Calculated properties

With r2SCAN+rVV10, we obtain for Si0.5Ge0.5(100)-(2×1), with one H on each dimer atom, after adsorbing 0.8 HF per nm² (1.23 nm² cell) (remark: a rebuilt layer, which a real surface needn't reach; from a provisional projection; one random arrangement of the alloy) a mean H-Ge ICOHP for added H bonded to 1 Ge of -5.95 eV and an ICOBI bond index of the H–Ge bonds, averaged over added H with Ge coordination number 1 of 0.94.

With r2SCAN+rVV10, we obtain for initially bare Ge(100), with buckled dimers (p(2×2)), after adsorbing 0.8 HCl per nm² (1.28 nm² cell) (remark: from a provisional projection) a mean H-Ge ICOHP for added H bonded to 1 Ge of -6.03 eV and an ICOBI bond index of the H–Ge bonds, averaged over added H with Ge coordination number 1 of 0.93.